Compound, Symmetry, Case, Method, Work function [eV]
Ti₂WO₆(101̄0), P3̄1m, TiO₂ termination above WO₂, r2SCAN meta-GGA, 3.12
Au3In, Pmmn, "(010) surface, ending in AuIn over 2 Au", r2SCAN meta-GGA, 4.32
Ni₂P(101̄0), P6̄2m, "Ni termination above P, Ni and Ni₂P", r2SCAN meta-GGA, 5.03
La3Co2Zn2, C2/m, "(100) surface, ending in La over Co", r2SCAN meta-GGA, 2.98
Fe₇Sn₈(100), P2/m, half a plane of Fe termination above Sn, r2SCAN meta-GGA, 4.27
Y5ScMg4, P4/mmm, "(101) surface, ending in 0.5 Mg (out of YMg) over YMg0.5 (out of YMg), YMg and YSc", r2SCAN meta-GGA, 3.23
BaAg₂VSe₃S(011̄), P1, half a plane of Ba termination above Se, r2SCAN+rVV10, 3.71
Sc₃Fe₂Si₃(100), Cmcm, Sc₃Fe₂Si₃ termination above Sc₃Fe₂Si₃, r2SCAN meta-GGA, 4.11